Calculated properties

the aqueous cleavage of the Si-Si bond of Si(OH)F2-SiH3 (a cluster model of silicon) by F⁻ (3 further explicit waters, etchant at 1 mol/L, associative path) was studied in B3LYP-D4/C-PCM (remark: this method missed its lab check), where its ΔG(lower → upper point) at T = 25 °C using the barrier-determining pair from ωB97M-V equals 87.5 kJ mol⁻¹.

Within PBE0-D3(BJ)//ωB97X-D3(BJ), the gas-phase proton-transfer reaction WCl5 + CH3OH → W(CH3O)Cl4 + HCl (remark: the same calculation in ωB97M-V missed its lab check on transition metals' reaction enthalpies; strong spin-orbit coupling is left out) is found to have an enthalpy change from reactants to products at 298 K of -38.5 kJ mol⁻¹.

Within transition-state theory on r2SCAN+rVV10, the reaction F* + BuSH → SBu* + HF (BuSH = butanethiol) on amorphous SiO2 with 4.1 F per nm² (1.45 nm² cell, gas at 10 Pa) (remark: this method missed its lab check on sticking probabilities; one patch of a glass that a learned potential made; the slab has a lower form; with estimated vibrations) is found to have an Arrhenius activation energy of the surface reaction starting from the adsorbed state at 250 °C of 1.75 eV, a log10(ν / s⁻¹) of the reaction out of the adsorbed state at 250 °C of 12.4, a log10[k(250 °C)/s⁻¹] for the adsorbed precursor state reacting of -4.4, a log10 of the reverse rate constant in s⁻¹ at 250 °C of 4.6 and a decadic logarithm of the reaction probability per incident molecule at 250 °C of -16.3.

Within RPBE-D3//r2SCAN+rVV10, ZnEt2 adsorbed on Si0.5Ge0.5(100)-(2×1), with one H on each dimer atom (coverage 0.82 per nm², intact) (remark: not checked against measurements; one random arrangement of the alloy; at best metastable, as a reacted form is lower in r2SCAN+rVV10) is found to have a binding energy to the surface (negative if bound) of -0.55 eV.